{"compound": "CaPdSi", "space_group": "Imm2", "method": "r²SCAN", "average atomic basin volume of calcium from Bader analysis [Å³]": 13.1, "average atomic basin volume of palladium from Bader analysis [Å³]": 23.7, "average atomic basin volume of silicon from Bader analysis [Å³]": 20.2}
{"compound": "C17H11Cl3N2O3", "space_group": "P-1", "method": "r²SCAN+rVV10", "average atomic basin volume of carbon from Bader analysis [Å³]": 9.3, "average atomic basin volume of hydrogen from Bader analysis [Å³]": 5.8, "average atomic basin volume of oxygen from Bader analysis [Å³]": 16.5, "average atomic basin volume of nitrogen from Bader analysis [Å³]": 12.2, "average atomic basin volume of chlorine from Bader analysis [Å³]": 30.3}
{"compound": "CaMgZn4", "space_group": "F-43m, cubic", "method": "r²SCAN", "minimum Zn–Zn interatomic distance [angstrom]": 2.66, "minimum Ca–Zn interatomic distance [angstrom]": 3.13, "minimum Mg–Zn interatomic distance [angstrom]": 3.13}
{"compound": "KCN7", "space_group": "P21/c", "method": "r²SCAN", "E_form [eV atom⁻¹]": 0.2}
{"compound": "Ni5Pt6Sb", "space_group": "Immm, orthorhombic", "method": "r²SCAN", "nickel 3d occupation number per atom": 8.7, "DOS-weighted average of E − EF over occupied Ni 3d states [eV]": -1.99, "platinum 5d occupation number per atom": 9.0, "DOS-weighted average of E − EF over occupied Pt 5d states [eV]": -3.72, "antimony 5s occupation number per atom": 1.6, "DOS-weighted average of E − EF over occupied Sb 5s states [eV]": -10.75}
{"compound": "C32H34N4O2", "space_group": "P-1, triclinic", "method": "r²SCAN+rVV10", "carbon 2p occupation number per atom": 2.8, "VBM-referenced center of mass of the occupied C 2p partial DOS [eV]": -5.66, "hydrogen 1s occupation number per atom": 0.6, "VBM-referenced center of mass of the occupied H 1s partial DOS [eV]": -5.96, "oxygen 2p occupation number per atom": 4.4, "VBM-referenced center of mass of the occupied O 2p partial DOS [eV]": -3.97}
{"compound": "CaCrO4", "space_group": "Cmcm, orthorhombic", "method": "r²SCAN", "B/G": 1.97, "longitudinal acoustic velocity [km s⁻¹]": 5.19, "transverse sound velocity [km s⁻¹]": 2.85, "average speed of sound [km s⁻¹]": 3.18, "Debye temperature θD [K]": 382, "minimum lattice thermal conductivity [W/(m K)]": 0.99}
{"compound": "Ra3Ti2O7", "space_group": "I4/mmm, tetragonal", "method": "r²SCAN", "minimum Ti–O interatomic distance [angstrom]": 1.92, "minimum Ra–O interatomic distance [angstrom]": 2.81}